Calculated properties

MACE-MPA-0 (machine-learned potential) gives LiBiO3 in R-3c an elastic constant C44 of 55.79 GPa. PBE+U gives CdMnTe2 in Cm (-1.5% strain applied along the [100] axis) a net magnetization of 0.00 Bohr magnetons per atom. PBEsol predicts that Na3AuH4O4 in Cm (lattice fixed to that of Na3AgH4O4) has an average nearest-neighbor distance ⟨d_NN⟩ of 1.429 Å and a mean distance d_avg of the 8 nearest atoms from the Au site of 2.455 Å. r2SCAN+rVV10 gives ordered In0.25Ga0.75P in R3m ((11-20) plane strained biaxially by +1.6%) a m_e* of 0.12 m_0. RPBE predicts that SrSc2TiO6 in R3 has a formation energy of -3.27 eV atom⁻¹. PET-OMAD-S (machine-learned potential) gives HgZn4Se4Te in Imm2 ((001) plane strained biaxially by -1.2%) a strain-induced change in total energy of 1.393 meV per atom and an average in-plane stress (tensile positive) of -0.758 GPa. PET-OMAD-S (machine-learned potential) predicts that PbSnSTe in R3m (under 0.5 GPa) (remark: without LO-TO splitting) has a highest-frequency Γ mode without LO–TO splitting of 166 1/cm. PBE predicts that NaBiSn2O6 in P4mm has a m_e* of 0.33 m_0. GFN1-xTB (tight binding) gives In3Ga2AlN6 in P3m1 a Voigt–Reuss–Hill shear modulus of 36.30 GPa, a Young's modulus E in the Hill approximation of 95.51 GPa, an elastic constant C11 of 133.8 GPa, an elastic constant C12 of 59.68 GPa, an elastic constant C13 of 56.34 GPa and an elastic constant C33 of 166.8 GPa. MACE-MPA-0 (machine-learned potential) gives KLiTa2O6 in R32 a lowest Γ-point phonon frequency excluding acoustic modes (imaginary reported as negative) of -181.2 1/cm. PET-OMat-S (machine-learned potential) gives Al4NP2As in Amm2 (under 8 GPa) a V/N of 17.0 Å³ per atom. When unstrained GeTe (rhombohedral, R3m) is measured, the highest zone-centre phonon is 140 cm⁻¹ (A1 mode, Raman). CHGNet 0.3.0 (machine-learned potential) gives alpha-GeTe in R3m (+1.6% (11-20) biaxial strain, out-of-plane dimension fixed) (remark: without LO-TO splitting) a highest-frequency Γ mode without LO–TO splitting of 69 1/cm. SevenNet-l3i5 (machine-learned potential) gives ZnHfO3 in R3c a lowest Γ-point phonon frequency excluding acoustic modes (imaginary reported as negative) of 44.33 1/cm. Stillinger-Weber (force field) predicts that CdZnSeTe in P3m1 (+1% (0001) biaxial strain, out-of-plane dimension fixed) has a lowest Γ-point phonon frequency excluding acoustic modes (imaginary reported as negative) of 68.73 1/cm. WC gives CdZnSc4O8 in F-43m (under 20 GPa) a m_e* of 0.43 m_0. MACE-MPA-0 (machine-learned potential) gives Ga4PAs2Sb in Pmm2 a lowest Γ-point phonon frequency excluding acoustic modes (imaginary reported as negative) of 58.11 1/cm.